Simulation summary

Ag2NiSn (space group F-43m) by PBEsol → cell parameter a 6.357 Å, mass per unit volume 10.17 g/cm³, mean nearest-neighbour distance 2.753 Å, shortest Sn–neighbor distance in the first coordination shell 2.753 Å, longest Sn–neighbour distance in the first coordination sphere 2.753 Å
PtPd3Si4 (space group Pm) by r²SCAN → cell parameter a 5.580 Å, lattice parameter b 3.511 Å, c lattice constant 6.075 Å, mass per unit volume 8.742 g/cm³, mean nearest-neighbour distance 2.431 Å, lattice parameter β (conventional cell) 90.05 °
ZrPtNi2Si4 (space group Pm), P = 8 GPa by PBEsol → cell parameter a 4.687 Å, lattice parameter b 3.618 Å, c lattice constant 6.260 Å, mass per unit volume 8.102 g/cm³, mean nearest-neighbour distance 2.346 Å
SrPbSn2O6 (space group I-42m) by PBE → cell parameter a 5.756 Å, c lattice constant 8.379 Å, mass per unit volume 7.517 g/cm³, mean nearest-neighbour distance 2.195 Å
TiCd (space group P4/nmm) by r²SCAN → cell parameter a 2.892 Å, c lattice constant 8.972 Å, mass per unit volume 7.096 g/cm³, mean nearest-neighbour distance 2.863 Å, d_min(Cd–any atom) 2.892 Å [measured: a = 2.904, c = 8.954 Å (B11)]
MgCd2 (space group C2/m), +2% (001) biaxial strain by PBEsol → cell parameter a 11.60 Å, lattice parameter b 3.180 Å, c lattice constant 7.152 Å, mass per unit volume 6.556 g/cm³, mean nearest-neighbour distance 3.032 Å, shortest Cd–neighbor distance in the first coordination shell 3.021 Å
δ-NbN, P = 4.5 GPa by PBEsol → cell parameter a 4.359 Å, mass per unit volume 8.572 g/cm³, mean nearest-neighbour distance 2.180 Å, shortest Nb–neighbor distance in the first coordination shell 2.180 Å, longest Nb–neighbour distance in the first coordination sphere 2.180 Å, volumetric change -1.300 % [measured: NbN (NaCl type, Fm-3m) at ambient pressure: a = 4.37 Å, density = 8.4 g/cm³]
Mn2CoNiGe2 (space group P-6m2), -0.5% (0001) biaxial strain by PBEsol → cell parameter a 4.006 Å, c lattice constant 5.110 Å, mass per unit volume 8.718 g/cm³, mean nearest-neighbour distance 2.388 Å, shortest Mn–neighbor distance in the first coordination shell 2.539 Å, longest Mn–neighbour distance in the first coordination sphere 2.646 Å
SnWO5 (space group Pm), P = 5 GPa by r²SCAN → cell parameter a 6.299 Å, lattice parameter b 3.743 Å, c lattice constant 7.357 Å, mass per unit volume 7.327 g/cm³, mean nearest-neighbour distance 1.879 Å, average of the 6 shortest interatomic distances from the Sn site 2.046 Å
CsCaH3 (space group Pm-3m) by LDA → cell parameter a 4.469 Å, mass per unit volume 3.276 g/cm³, mean nearest-neighbour distance 2.419 Å, shortest H–neighbor distance in the first coordination shell 2.234 Å, longest H–neighbour distance in the first coordination sphere 2.234 Å [measured: a = 4.617 Å (cubic perovskite, 298 K, XRD)]
ZrSnSe4, sheet, +4.8% uniaxial strain in its plane, at right angles to a shortest lattice vector by PBEsol → cell parameter a 3.678 Å, lattice parameter b 7.019 Å, mean nearest-neighbour distance 2.682 Å, separation of the outermost nuclei along the surface normal 3.137 Å, shortest Se–neighbor distance in the first coordination shell 2.672 Å, longest Se–neighbour distance in the first coordination sphere 2.843 Å
rock-salt SnSe (space group Fm-3m) by PBEsol → cell parameter a 5.947 Å, mass per unit volume 6.242 g/cm³, mean nearest-neighbour distance 2.974 Å, d_min(Sn–any atom) 2.974 Å [measured: a = 6.02 Å (cF8); SnSe (Pnma): density = 6.18 g/cm³ (theoretical (fully dense) density)]
S3O4 (space group Pmmm) by PBE+D3(BJ) → cell parameter a 5.564 Å, lattice parameter b 5.819 Å, c lattice constant 7.103 Å, mass per unit volume 2.313 g/cm³, mean nearest-neighbour distance 1.646 Å
Cu2Cd5 (space group P63/mmc) by PBE → cell parameter a 8.364 Å, c lattice constant 8.816 Å, mass per unit volume 8.569 g/cm³, mean nearest-neighbour distance 2.696 Å, shortest Cu–neighbor distance in the first coordination shell 2.632 Å, longest Cu–neighbour distance in the first coordination sphere 3.151 Å
MoCoNiSi6 (space group P3m1), P = 4.5 GPa by PBEsol → cell parameter a 3.650 Å, c lattice constant 10.38 Å, mass per unit volume 5.296 g/cm³, mean nearest-neighbour distance 2.287 Å, average of the 8 shortest interatomic distances from the Mo site 2.557 Å
CaBi2SnO6 (space group R-3), +0.75% biaxial strain in the (0001) plane by PBE → cell parameter a 6.145 Å, c lattice constant 14.46 Å, mass per unit volume 7.087 g/cm³, mean nearest-neighbour distance 2.176 Å, shortest O–neighbor distance in the first coordination shell 2.107 Å, longest O–neighbour distance in the first coordination sphere 2.523 Å